Computed values

| Compound | Space group | Method | Remark | Result |
|---|---|---|---|---|
| V4Al23 | P6_3/mmc, hexagonal | RPBE//rev-vdW-DF2 | not checked against measurements | harmonic-level free energy change on formation from the elements at 200 °C -0.146 eV per atom; harmonic-level free energy change on formation from the elements at 300 °C -0.142 eV per atom; harmonic-level free energy change on formation from the elements at 400 °C -0.138 eV per atom |
| Mo5Al22 | Fdd2, orthorhombic | rev-vdW-DF2 | not checked against measurements | harmonic-level free energy change on formation from the elements at 200 °C -0.222 eV per atom; harmonic-level free energy change on formation from the elements at 300 °C -0.218 eV per atom; harmonic-level free energy change on formation from the elements at 400 °C -0.213 eV per atom |
| fluorite-type cobalt disilicide | Fm-3m, cubic | RPBE//rev-vdW-DF2 | not checked against measurements | harmonic-level free energy change on formation from the elements at 200 °C -0.414 eV per atom; harmonic-level free energy change on formation from the elements at 300 °C -0.413 eV per atom; harmonic-level free energy change on formation from the elements at 400 °C -0.413 eV per atom |
| zirconium tetrabromide (ZrBr4) | P2/c, monoclinic | r²SCAN+rVV10//rev-vdW-DF2 | not checked against measurements; has imaginary modes | free energy of formation at 200 °C from solid zirconium and Br2 gas at 1 bar, with harmonic phonons -1.524 eV per atom; free energy of formation at 300 °C from solid zirconium and Br2 gas at 1 bar, with harmonic phonons -1.464 eV per atom; free energy of formation at 400 °C from solid zirconium and Br2 gas at 1 bar, with harmonic phonons -1.405 eV per atom |
| L10 PtZn | P4/mmm | RPBE//rev-vdW-DF2 | not checked against measurements | harmonic-level free energy change on formation from the elements at 200 °C -0.535 eV per atom; harmonic-level free energy change on formation from the elements at 300 °C -0.531 eV per atom; harmonic-level free energy change on formation from the elements at 400 °C -0.527 eV per atom |
| Magnéli phase Ti7O13 | - | optB88-vdW//rev-vdW-DF2 | not checked against measurements; has imaginary modes; open d shells are described poorly without a U; a lower electronic state may exist | free energy of formation at 200 °C from solid titanium and O2 gas at 1 bar, with harmonic phonons -2.984 eV per atom; free energy of formation at 300 °C from solid titanium and O2 gas at 1 bar, with harmonic phonons -2.924 eV per atom; free energy of formation at 400 °C from solid titanium and O2 gas at 1 bar, with harmonic phonons -2.865 eV per atom |
| C36 TaZn2 | P63/mmc | r²SCAN+rVV10//rev-vdW-DF2 | not checked against measurements | harmonic-level free energy change on formation from the elements at 200 °C -0.130 eV per atom; harmonic-level free energy change on formation from the elements at 300 °C -0.122 eV per atom; harmonic-level free energy change on formation from the elements at 400 °C -0.113 eV per atom |
| Ta2Si | I4/mcm | optB88-vdW//rev-vdW-DF2 | not checked against measurements | harmonic-level free energy change on formation from the elements at 200 °C -0.434 eV per atom; harmonic-level free energy change on formation from the elements at 300 °C -0.430 eV per atom; harmonic-level free energy change on formation from the elements at 400 °C -0.425 eV per atom |
| NiAs-type vanadium phosphide | - | RPBE//rev-vdW-DF2 | not checked against measurements | harmonic Gibbs free energy of formation at 200 °C from solid V and black phosphorus -0.774 eV per atom; harmonic Gibbs free energy of formation at 300 °C from solid V and black phosphorus -0.765 eV per atom; harmonic Gibbs free energy of formation at 400 °C from solid V and black phosphorus -0.757 eV per atom |
| alpha-tantalum hemicarbide | P-3m1, trigonal | r²SCAN+rVV10//rev-vdW-DF2 | not checked against measurements | harmonic-level free energy change on formation from the elements at 200 °C -0.699 eV per atom; harmonic-level free energy change on formation from the elements at 300 °C -0.694 eV per atom; harmonic-level free energy change on formation from the elements at 400 °C -0.689 eV per atom |
| zirconium diiodide (ZrI2) | Pmn2_1, orthorhombic | optB88-vdW//rev-vdW-DF2 | not checked against measurements | free energy of formation at 200 °C from solid zirconium and I2 gas at 1 bar, with harmonic phonons -0.939 eV per atom; free energy of formation at 300 °C from solid zirconium and I2 gas at 1 bar, with harmonic phonons -0.881 eV per atom; free energy of formation at 400 °C from solid zirconium and I2 gas at 1 bar, with harmonic phonons -0.823 eV per atom |
| tetragonal zinc phosphide | - | rev-vdW-DF2 | not checked against measurements | harmonic Gibbs free energy of formation at 200 °C from solid Zn and black phosphorus -0.201 eV per atom; harmonic Gibbs free energy of formation at 300 °C from solid Zn and black phosphorus -0.203 eV per atom; harmonic Gibbs free energy of formation at 400 °C from solid Zn and black phosphorus -0.206 eV per atom |
| tungsten hexafluoride (WF6) | Pnma, orthorhombic | RPBE//rev-vdW-DF2 | not checked against measurements; has imaginary modes | free energy of formation at 200 °C from solid tungsten and F2 gas at 1 bar, with harmonic phonons -2.318 eV per atom; free energy of formation at 300 °C from solid tungsten and F2 gas at 1 bar, with harmonic phonons -2.256 eV per atom; free energy of formation at 400 °C from solid tungsten and F2 gas at 1 bar, with harmonic phonons -2.196 eV per atom |
| monoclinic zirconium dioxide | - | rev-vdW-DF2 | not checked against measurements | free energy of formation at 200 °C from solid zirconium and O2 gas at 1 bar, with harmonic phonons -3.298 eV per atom; free energy of formation at 300 °C from solid zirconium and O2 gas at 1 bar, with harmonic phonons -3.233 eV per atom; free energy of formation at 400 °C from solid zirconium and O2 gas at 1 bar, with harmonic phonons -3.170 eV per atom |
| Nb6Zn7 | R-3m, rhombohedral | RPBE//rev-vdW-DF2 | not checked against measurements | harmonic-level free energy change on formation from the elements at 200 °C -0.087 eV per atom; harmonic-level free energy change on formation from the elements at 300 °C -0.079 eV per atom; harmonic-level free energy change on formation from the elements at 400 °C -0.071 eV per atom |
| VBr2 | C2/m | rev-vdW-DF2 | not checked against measurements; open d shells are described poorly without a U | free energy of formation at 200 °C from solid vanadium and Br2 gas at 1 bar, with harmonic phonons -0.776 eV per atom; free energy of formation at 300 °C from solid vanadium and Br2 gas at 1 bar, with harmonic phonons -0.722 eV per atom; free energy of formation at 400 °C from solid vanadium and Br2 gas at 1 bar, with harmonic phonons -0.668 eV per atom |
| B82-Zr2Al | P63/mmc | optB88-vdW//rev-vdW-DF2 | not checked against measurements | harmonic-level free energy change on formation from the elements at 200 °C -0.345 eV per atom; harmonic-level free energy change on formation from the elements at 300 °C -0.341 eV per atom; harmonic-level free energy change on formation from the elements at 400 °C -0.336 eV per atom |
| Sc2C3 | I-43d, cubic | r²SCAN+rVV10//rev-vdW-DF2 | not checked against measurements; has imaginary modes; counts from a magnetic state of an element, which rev-vdW-DF2 finds nonmagnetic | harmonic-level free energy change on formation from the elements at 200 °C -0.475 eV per atom; harmonic-level free energy change on formation from the elements at 300 °C -0.481 eV per atom; harmonic-level free energy change on formation from the elements at 400 °C -0.488 eV per atom |
| V8C7 | P4_332, cubic | RPBE//rev-vdW-DF2 | not checked against measurements | harmonic-level free energy change on formation from the elements at 200 °C -0.518 eV per atom; harmonic-level free energy change on formation from the elements at 300 °C -0.512 eV per atom; harmonic-level free energy change on formation from the elements at 400 °C -0.506 eV per atom |
| Hf3P2 | Pnma, orthorhombic | optB88-vdW//rev-vdW-DF2 | not checked against measurements | harmonic Gibbs free energy of formation at 200 °C from solid Hf and black phosphorus -1.125 eV per atom; harmonic Gibbs free energy of formation at 300 °C from solid Hf and black phosphorus -1.120 eV per atom; harmonic Gibbs free energy of formation at 400 °C from solid Hf and black phosphorus -1.115 eV per atom |
| β-palladium chloride | R-3, rhombohedral | rev-vdW-DF2 | not checked against measurements; counts from a falsely ferromagnetic state of an element; has imaginary modes | free energy of formation at 200 °C from solid palladium and Cl2 gas at 1 bar, with harmonic phonons -0.333 eV per atom; free energy of formation at 300 °C from solid palladium and Cl2 gas at 1 bar, with harmonic phonons -0.279 eV per atom; free energy of formation at 400 °C from solid palladium and Cl2 gas at 1 bar, with harmonic phonons -0.226 eV per atom |
| wurtzite aluminum nitride | P6_3mc, hexagonal | r²SCAN+rVV10//rev-vdW-DF2 | not checked against measurements | free energy of formation at 200 °C from solid aluminum and N2 gas at 1 bar, with harmonic phonons -1.409 eV per atom; free energy of formation at 300 °C from solid aluminum and N2 gas at 1 bar, with harmonic phonons -1.355 eV per atom; free energy of formation at 400 °C from solid aluminum and N2 gas at 1 bar, with harmonic phonons -1.302 eV per atom |
| niobium diphosphide (NbP2) | C2/m, monoclinic | rev-vdW-DF2 | not checked against measurements | harmonic Gibbs free energy of formation at 200 °C from solid Nb and black phosphorus -0.712 eV per atom; harmonic Gibbs free energy of formation at 300 °C from solid Nb and black phosphorus -0.705 eV per atom; harmonic Gibbs free energy of formation at 400 °C from solid Nb and black phosphorus -0.698 eV per atom |
| vanadium diphosphide (VP2) | C2/m, monoclinic | RPBE//rev-vdW-DF2 | not checked against measurements | harmonic Gibbs free energy of formation at 200 °C from solid V and black phosphorus -0.575 eV per atom; harmonic Gibbs free energy of formation at 300 °C from solid V and black phosphorus -0.567 eV per atom; harmonic Gibbs free energy of formation at 400 °C from solid V and black phosphorus -0.559 eV per atom |